- Na4ZnCdS4 (space group I222), (001) surface plane, 5.4 Å thick: DFT (LDA) ionization potential 4.90 eV
- ordered Mg0.5Zn0.5O (space group P3m1), neutral vacancy on the O sublattice (V_O) (next to 1 Mg and 3 Zn), 32-atom simulation cell, with respect to the elemental phases: SevenNet-l3i5 (machine-learned potential) E_form 4.72 eV
- Ge2PbC3 (space group P3m1), neutral C vacancy (site 2 of 3), 24-atom cell: DFT-PBEsol DOS near EF (about ±0.4 eV) 0.209 states/eV per atom
- CdHgZn2Se2S2 (space group Pm), In substituting for Hg, 1 in 4: MACE-MPA-0+D3(BJ) (machine-learned potential) energy of substitution -0.64 eV
- BaSrSnTiO6 (space group Pmm2): DFT-PBE me* 0.55 m_e
- RbO (space group Immm), (100) surface plane, 4.2 Å thick: DFT-PBE EA 0.88 eV
- ordered Sn0.5Si0.5O2 (space group Pmn21), (100) surface plane, 6.0 Å thick: PBE+D3(BJ) (remark: doubtful: the cells may differ in a second way, such as a distortion that only some of them made, so their differences needn't come from the stated change) ionization potential 7.49 eV
- Ge2SiC (space group Cm), neutral C vacancy (site 1 of 2), 32-atom cell: GFN1-xTB (tight binding) DOS near EF (about ±0.4 eV) 0.261 states/eV per atom